Computed values

- thermal Ni(OCH(CH₃)CH₂N(CH₃)₂)2/SiH₂Cl₂ ALD process for NiSi on the mixed Ni/Si-terminated (010) face of NiSi, with lattice axes chosen so that b < a < c, doses: 10 Pa for 2 s then 100 Pa for 10 s, with 5 s purges, dmap: 1-dimethylamino-2-propoxide: a mean-field microkinetic model on optB88-vdW//rev-vdW-DF2 (worse than guessing on published processes) (remark: this model missed its lab check; growth from the precursor alone may be false; the precursor already loosens a ligand as it lands; the model has no sink for the precursor's carbon, so any that stays limits growth; saturation is unsure, as dense layers rebuild the surface; self-limited growth, with solid SiO2 favoured; the amount may depend on the film's assumed reach) net Ni GPC at 200 °C 21 atoms/nm², net Si GPC at 200 °C 21 atoms/nm²